sodium lanthanum rhodium hydride NaLaRhH$_{5}$ [P4/nmm]; r2SCAN; 5d-projected electron count per La site in the occupied bands: 1.9; barycentre of the filled part of the La 5d band referenced to the valence band edge E$_{v}$: -2.89 eV; 4f-projected electron count per La site in the occupied bands: 0.2; barycentre of the filled part of the La 4f band referenced to the valence band edge E$_{v}$: -2.55 eV; 4d-projected electron count per Rh site in the occupied bands: 8.2; barycentre of the filled part of the Rh 4d band referenced to the valence band edge E$_{v}$: -3.56 eV